In4S3 (C2/m), temperature: 600, bands: hse06, doping: 19 | r2SCAN's bands fitted to HSE06's (with spin-orbit coupling) | HSE06+SOC band gap of the bands used (negative for band overlap) 1.09 eV
HgP2 (I4122), (321) surface | r2SCAN+rVV10 | E_surf 0.6 J m-2
triclinic GeNbCl5F3 (P-1) | G0W0 with the Bethe-Salpeter equation (from r2SCAN) | computed G0W0+BSE optical gap 1.77 eV | energy of the lowest-lying direct excitonic state at the G₀W₀+BSE level 1.83 eV | lowest singlet exciton binding energy based on G0W0 quasiparticle energies 2.60 eV
orthorhombic copper(III) oxide (Fdd2), temperature: 600, bands: hse06, doping: 21 | r2SCAN's bands fitted to HSE06's (with spin-orbit coupling) | HSE06+SOC band gap of the bands used (negative for band overlap) 1.52 eV
Na2Al4O7 (P-1) | r2SCAN, harmonic | lowest Γ-point optical phonon frequency (r2SCAN, negative if imaginary) 75 cm^-1 | maximum Γ-point phonon frequency ω_max (r²SCAN, no non-analytic term correction) 992 cm^-1 | min. cell-doubling phonon freq. (r2SCAN, imaginary as negative) -35 cm^-1 | largest-magnitude imaginary frequency in the r2SCAN phonon spectrum (shown as negative, 0 if none) -35 cm^-1 | ω_max (r2SCAN) 1035 cm^-1
monoclinic strontium calcium tin oxide (SrCa3Sn4O12) (Pm) | r2SCAN, at 300 K with vibrations | vibrationally corrected r²SCAN volume at 300 K 12.76 Å³ per atom
LiZrSe2 (P-3m1) | r2SCAN meta-GGA | computed energy band gap 0.0 eV
orthorhombic calcium tantalum niobium oxide (Ca3Ta4Nb2O12) (Pmm2) | r2SCAN meta-GGA | shear modulus G 91 GPa | Young's modulus 233 GPa